Simulation summary

Crystal; Symmetry; System; Theory; Remark; Result
ordered In0.125Al0.875N; Cm; C_{N} defect, alloy with ordered site occupancy, 2a crystallographic site with 4 adjacent aluminum atoms, 1.92 Å away on average; r2SCAN meta-GGA; the spin is unsure; "unpaired electrons (charge +4) 1; unpaired electrons (charge +3) 0.0; unpaired electrons (charge +1) 2; unpaired electrons (charge 0) 1; unpaired electrons (charge -1) 0.0"
Ti-alloyed polar Pca2₁ ZrO2 with Ti on 12.5% of cation sites; -; (111) layer biaxially strained by 0%, one Zr28Ti4O64 quasirandom cell, no configurational averaging; DFT-LDA; not checked against measurements; "mean static permittivity (at fixed strain) 28.4; static permittivity normal to the film (at fixed strain) 28.1; mean optical permittivity 5.78; static permittivity along the long axis a (at fixed strain) 24.2; static permittivity along b (at fixed strain) 31.0; static permittivity along the polar axis c (at fixed strain) 29.9"
bare TiSi2(001) in the C54 phase; -; "tricarbonyl(trimethylenemethane)ruthenium adsorbed on a full inhibitor layer of butanal (bound by butanal → C4H7O* + H*; 3.8 per nm²), less one molecule per cell,, surface cell area 1.57 nm²"; r²SCAN+rVV10; "the inhibitors move aside, over an unknown barrier; the slab has a lower form"; "shortest distance from the molecule's H to an inhibitor's O 2.29 Å; height of the precursor's Ru above the undisturbed layer's top heavy atom 0.9 Å; net Bader charge of the adsorbed molecule -0.03 e"
clean Si0.25Ge0.75(001)-2×1; -; band of the antisymmetric deformation of SiH3 bonded to Si (2 modes per cell) at the reacting site after the step SiH4(g) → SiH3* + H* (at the two atoms of one dimer (bare Si and bare Si)), 2.5 nm² surface cell; rev-vdW-DF2; the product may have lower forms; harmonic wavenumber (intensity-weighted mean) 902 cm-1
volume diffusion of chlorine in molybdenum; -; -; r2SCAN meta-GGA; this method missed its lab check; activation energy including any defect formation 3.07 eV
a-In–Ga–Zn–O with cation ratio In:Ga:Zn = 2:2:1; -; "Ga atom (bonded to 5 O; 3.17 Å from the defect) at interstitial H (charge -1; as a hydroxyl; nearest metals Zn at 2.4 Å, Ga at 2.5 Å, In at 2.5 Å, In at 3.0 Å and Ga at 3.2 Å)"; r2SCAN meta-GGA; "not checked against measurements; a learned potential made the glass; it may ionize in a larger cell; metals trap two of the electrons, and in HSE06 such forms are almost never as stable as charge +1; without the cell's charged background, about 0.2 eV higher per unit of positive charge; with the core hole its sign may differ"; "initial-state Ga 1s binding-energy shift (relative to its element's mean in the defect-free film) -0.21 eV; initial-state Ga 1s binding-energy shift (relative to the same atom without the defect) -0.23 eV"
pristine W(110); -; "reaction Mo(MeCp)(CO)2(NO) → O* + C8H7MoNO2* (Mo(MeCp)(CO)2(NO) = dicarbonyl(methylcyclopentadienyl)(nitrosyl)molybdenum) at a full inhibitor layer of butanethiol (bound by BuSH → C4H9* + S* + ½ H2; 2.7 per nm²), 10 Pa gas pressure, 1.48 nm² cell"; transition-state theory on r²SCAN+rVV10; "not checked against measurements; from a constrained structure, not a true saddle; its electronic state is in doubt; the inhibitors move aside, over an unknown barrier; the top may be a constrained point on the way into the layer; with estimated vibrations"; "log10 of the net rate per site in s⁻¹, ignoring competing reactions (150 °C) -6.2; log10 of the net rate per site in s⁻¹, ignoring competing reactions (250 °C) -5.4; log10 of the net rate per site in s⁻¹, ignoring competing reactions (350 °C) -4.8"
aqueous Si-N acid hydrolysis of Si(OH)3-NH2 (SiN cluster model) with H3O⁺; -; extra explicit waters: 6, etchant: 1 M, mechanism: associative; PBE0-D3(BJ)/SMD//B3LYP-D4; "this method missed its lab check; ωB97M-V's Si-N barriers are far below those from measured etch rates"; "Gibbs energy barrier at 25 °C (largest rise from the reactants or any minimum reached first) 29.4 kJ/mol; log10 of the Eyring rate per bond in s⁻¹ (25 °C, 1 mol/L of etchant) 7.6"